First-principles data

formula, system, functional, remark, initial-state O 1s core-level binding energy shift relative to the O average in the defect-free film [eV], "O 1s binding energy shift in the initial-state approximation, relative to the same atom without the defect [eV]"
amorphous InGaZnO4 of low density (5.53 g/cm³), "O atom (bonded to 3 Ga; 3.03 Å from the defect) at interstitial H (charge -1; as a hydroxyl; nearest metals Ga at 2.4 Å, Zn at 2.5 Å, Zn at 2.5 Å, Zn at 2.9 Å and Ga at 3.1 Å)", r²SCAN, "not checked against measurements; a learned potential made the glass; it may ionize in a larger cell; metals trap two of the electrons, and in HSE06 such forms are almost never as stable as charge +1; includes a lasting rearrangement of the glass; without the cell's charged background, about 0.2 eV higher per unit of positive charge; with the core hole its sign may differ", -0.15, -0.30